Within binary-encounter-Bethe (BEB) theory on Hartree-Fock orbitals with an ωB97M-V threshold, gaseous IrO2F2 (name: difluorodioxoiridium) (remark: not checked against measurements; its ionization threshold is unsure; Hartree-Fock's electronic state may differ from DFT's) is found to have an electron-impact ionization rate coefficient (Maxwellian electrons, kT = 2 eV) of 3.4e-17 m³/s, an electron-impact ionization rate coefficient (Maxwellian electrons, kT = 3 eV) of 4.3e-16 m³/s, an electron-impact ionization rate coefficient (Maxwellian electrons, kT = 5 eV) of 4.4e-15 m³/s and an electron-impact ionization rate coefficient (Maxwellian electrons, kT = 10 eV) of 3.4e-14 m³/s. gaseous SiH3(OiPr) (name: isopropoxysilane) was studied in binary-encounter-Bethe (BEB) theory on Hartree-Fock orbitals with an ωB97M-V threshold (remark: not checked against measurements), where its electron-impact ionization rate coefficient (Maxwellian electrons, kT = 2 eV) equals 1.7e-16 m³/s, its electron-impact ionization rate coefficient (Maxwellian electrons, kT = 3 eV) equals 1.7e-15 m³/s, its electron-impact ionization rate coefficient (Maxwellian electrons, kT = 5 eV) equals 1.4e-14 m³/s and its electron-impact ionization rate coefficient (Maxwellian electrons, kT = 10 eV) equals 8.1e-14 m³/s. Within binary-encounter-Bethe (BEB) theory on Hartree-Fock orbitals with an ωB97M-V threshold, gaseous AgCl(NH3) (name: amminechlorosilver) (remark: not checked against measurements; Hartree-Fock's electronic state may differ from DFT's) is found to have an electron-impact ionization rate coefficient (Maxwellian electrons, kT = 2 eV) of 5.8e-16 m³/s, an electron-impact ionization rate coefficient (Maxwellian electrons, kT = 3 eV) of 3.8e-15 m³/s, an electron-impact ionization rate coefficient (Maxwellian electrons, kT = 5 eV) of 2.1e-14 m³/s and an electron-impact ionization rate coefficient (Maxwellian electrons, kT = 10 eV) of 9.3e-14 m³/s. Within binary-encounter-Bethe (BEB) theory on Hartree-Fock orbitals with an ωB97M-V threshold, gaseous WH2F (name: fluorodihydridotungsten) (remark: not checked against measurements; Hartree-Fock's electronic state may differ from DFT's) is found to have an electron-impact ionization rate coefficient (Maxwellian electrons, kT = 2 eV) of 2.2e-16 m³/s, an electron-impact ionization rate coefficient (Maxwellian electrons, kT = 3 eV) of 1.6e-15 m³/s, an electron-impact ionization rate coefficient (Maxwellian electrons, kT = 5 eV) of 1e-14 m³/s and an electron-impact ionization rate coefficient (Maxwellian electrons, kT = 10 eV) of 4.9e-14 m³/s. Within binary-encounter-Bethe (BEB) theory on Hartree-Fock orbitals with an ωB97M-V threshold, gaseous Zn(nBu) (name: butylzinc) (remark: not checked against measurements) is found to have an electron-impact ionization rate coefficient (Maxwellian electrons, kT = 2 eV) of 8.6e-16 m³/s, an electron-impact ionization rate coefficient (Maxwellian electrons, kT = 3 eV) of 4.6e-15 m³/s, an electron-impact ionization rate coefficient (Maxwellian electrons, kT = 5 eV) of 2.3e-14 m³/s and an electron-impact ionization rate coefficient (Maxwellian electrons, kT = 10 eV) of 1.1e-13 m³/s. Within binary-encounter-Bethe (BEB) theory on Hartree-Fock orbitals with an ωB97M-V threshold, gaseous TaCl2(NH2) (name: amidodichlorotantalum) (remark: not checked against measurements; Hartree-Fock's electronic state may differ from DFT's; a ground state's spin is unsure; spin-contaminated) is found to have an electron-impact ionization rate coefficient (Maxwellian electrons, kT = 2 eV) of 7.3e-16 m³/s, an electron-impact ionization rate coefficient (Maxwellian electrons, kT = 3 eV) of 4.3e-15 m³/s, an electron-impact ionization rate coefficient (Maxwellian electrons, kT = 5 eV) of 2.3e-14 m³/s and an electron-impact ionization rate coefficient (Maxwellian electrons, kT = 10 eV) of 1e-13 m³/s. Within binary-encounter-Bethe (BEB) theory on Hartree-Fock orbitals with an ωB97M-V threshold, gaseous InCpMe (name: (cyclopentadienyl)(methyl)indium) (remark: not checked against measurements) is found to have an electron-impact ionization rate coefficient (Maxwellian electrons, kT = 2 eV) of 1.4e-15 m³/s, an electron-impact ionization rate coefficient (Maxwellian electrons, kT = 3 eV) of 7.4e-15 m³/s, an electron-impact ionization rate coefficient (Maxwellian electrons, kT = 5 eV) of 3.5e-14 m³/s and an electron-impact ionization rate coefficient (Maxwellian electrons, kT = 10 eV) of 1.5e-13 m³/s. gaseous RhClBr (name: bromochlororhodium) was studied in binary-encounter-Bethe (BEB) theory on Hartree-Fock orbitals with an ωB97M-V threshold (remark: not checked against measurements; Hartree-Fock's electronic state may differ from DFT's), where its electron-impact ionization rate coefficient (Maxwellian electrons, kT = 2 eV) equals 3.5e-16 m³/s, its electron-impact ionization rate coefficient (Maxwellian electrons, kT = 3 eV) equals 2.9e-15 m³/s, its electron-impact ionization rate coefficient (Maxwellian electrons, kT = 5 eV) equals 1.8e-14 m³/s and its electron-impact ionization rate coefficient (Maxwellian electrons, kT = 10 eV) equals 8.9e-14 m³/s. gaseous InMe2(CH2SiMe3) (name: dimethyl(trimethylsilylmethyl)indium) was studied in binary-encounter-Bethe (BEB) theory on Hartree-Fock orbitals with an ωB97M-V threshold (remark: not checked against measurements), where its electron-impact ionization rate coefficient (Maxwellian electrons, kT = 2 eV) equals 6.5e-16 m³/s, its electron-impact ionization rate coefficient (Maxwellian electrons, kT = 3 eV) equals 5e-15 m³/s, its electron-impact ionization rate coefficient (Maxwellian electrons, kT = 5 eV) equals 3.2e-14 m³/s and its electron-impact ionization rate coefficient (Maxwellian electrons, kT = 10 eV) equals 1.7e-13 m³/s. gaseous SeOBr2 (name: dibromooxoselenium) was studied in binary-encounter-Bethe (BEB) theory on Hartree-Fock orbitals with an ωB97M-V threshold (remark: not checked against measurements), where its electron-impact ionization rate coefficient (Maxwellian electrons, kT = 2 eV) equals 2.4e-16 m³/s, its electron-impact ionization rate coefficient (Maxwellian electrons, kT = 3 eV) equals 2.3e-15 m³/s, its electron-impact ionization rate coefficient (Maxwellian electrons, kT = 5 eV) equals 1.6e-14 m³/s and its electron-impact ionization rate coefficient (Maxwellian electrons, kT = 10 eV) equals 8.4e-14 m³/s. gaseous SbH2(SiMe3) (name: dihydrido(trimethylsilyl)antimony) was studied in binary-encounter-Bethe (BEB) theory on Hartree-Fock orbitals with an ωB97M-V threshold (remark: not checked against measurements), where its electron-impact ionization rate coefficient (Maxwellian electrons, kT = 2 eV) equals 7.5e-16 m³/s, its electron-impact ionization rate coefficient (Maxwellian electrons, kT = 3 eV) equals 5.1e-15 m³/s, its electron-impact ionization rate coefficient (Maxwellian electrons, kT = 5 eV) equals 2.9e-14 m³/s and its electron-impact ionization rate coefficient (Maxwellian electrons, kT = 10 eV) equals 1.4e-13 m³/s. gaseous Mn(OH)(CO)3 (name: tricarbonyl(hydroxo)manganese) was studied in binary-encounter-Bethe (BEB) theory on Hartree-Fock orbitals with an ωB97M-V threshold (remark: not checked against measurements; its ionization threshold is unsure; Hartree-Fock's electronic state may differ from DFT's), where its electron-impact ionization rate coefficient (Maxwellian electrons, kT = 2 eV) equals 1.7e-16 m³/s, its electron-impact ionization rate coefficient (Maxwellian electrons, kT = 3 eV) equals 1.4e-15 m³/s, its electron-impact ionization rate coefficient (Maxwellian electrons, kT = 5 eV) equals 9.7e-15 m³/s and its electron-impact ionization rate coefficient (Maxwellian electrons, kT = 10 eV) equals 6e-14 m³/s.